Computed values

Compound	Symmetry	Case	Method	Remark	Result	experiment
CrMo2WPt4Pd4	Pmm2, orthorhombic	-	WC	-	net magnetic moment μ 0.2 μB/atom	-
ScAuZnIn	F-43m	(110) surface, 11.7 Å film	PET-OMat-S (machine-learned potential)	-	surface energy 0.8 J/m^2	-
CaNi2SiAs	I4mm, tetragonal	neutral native As interstitial, simulation box of 25 atoms	HSE03	-	electronic DOS in a window of about ±0.4 eV centered on the Fermi energy 0.338 states/eV per atom	-
La3AgSnS7	P63	-	DFT (PBEsol)	-	calculated widest DOS gap near the Fermi level EF 1.892 eV; calculated gap between the highest occupied and lowest unoccupied levels 1.892 eV	-
TaPt4	I4/m, tetragonal	-	DFT (PBEsol)	-	electronic DOS in a window of about ±0.4 eV centered on the Fermi energy 0.972 states/eV per atom; Voigt–Reuss–Hill shear modulus 106.1 GPa; Young's modulus (Voigt–Reuss–Hill average) 283.4 GPa; C11 410.8 GPa; C12 210.6 GPa; C13 237.4 GPa	-
Ge5Te6	C2/m, monoclinic	Sb at the Ge position (site 2 of 3), 1 of 15 replaced	r2SCAN+rVV10	-	unit-cell edge length a 7.062 Å; lattice parameter b 4.080 Å; unit cell dimension c 21.20 Å; mean distance between the dopant and its 6 nearest neighbours 3.015 Å; atomic volume change ΔΩ/Ω0 1.777 %	-
silica (SiO2)	Ibam, orthorhombic	-	WC	-	calculated widest DOS gap near the Fermi level EF 5.708 eV; calculated gap between the highest occupied and lowest unoccupied levels 5.708 eV	SiO2 (hexagonal, P3121): band gap 8.9 eV (direct)
Ag14GaGe	Amm2	neutral N interstitial, 32-atom cell, from the pure elements	WC	doubtful: it includes the strain energy of another functional's geometry	formation energy 1.5 eV	-
nickel oxide (NiO)	R-3m, rhombohedral	Ca at the Ni position, 1 of 14 replaced	PBEsol+SOC	-	cell spin magnetic moment 1.997 μB; maximum local spin moment 1.285 μB; largest magnitude of the atomic orbital moment μL 0.126 μB	-
tungsten diarsenide (WAs2)	Cmc21, orthorhombic	(010) face, 5.9 Å thick film	hybrid DFT (HSE06)	-	workfunction 5.1 eV	-
C15 TiCo2	-	Ge at the Co position, 1 of 16 replaced	hybrid DFT (HSE06)	-	electronic DOS in a window of about ±0.4 eV centered on the Fermi energy 0.842 states/eV per atom	-
CsLiTlBi	R3m, rhombohedral	-	DFT (PBEsol)	-	bulk modulus B 17 GPa	-
RhCu4Ag4	I4/mmm	-	DFT (PBEsol)	-	bulk modulus B 152 GPa	-
TaMoReSe6	Cm, monoclinic	-	PET-OMAD-S+D3(BJ) (machine-learned potential)	without LO-TO splitting	highest Γ-point phonon frequency 331 1/cm	-
CaScHf2N4	Imma, orthorhombic	-	DFT (PBEsol)	-	electronic DOS in a window of about ±0.4 eV centered on the Fermi energy 0.159 states/eV per atom; Voigt–Reuss–Hill shear modulus 164.4 GPa; Young's modulus (Voigt–Reuss–Hill average) 392.3 GPa; Poisson's ratio νH in the Hill approximation 0.193; vL (polycrystal) 7.059 km/s; vt (polycrystal) 4.353 km/s	-
La4InTe3(100) surface	I4/mmm, tetragonal	16.0 Å thick film	HSE12	-	electronic DOS in a window of about ±0.2 eV centered on the Fermi energy 0.305 states/eV per atom	-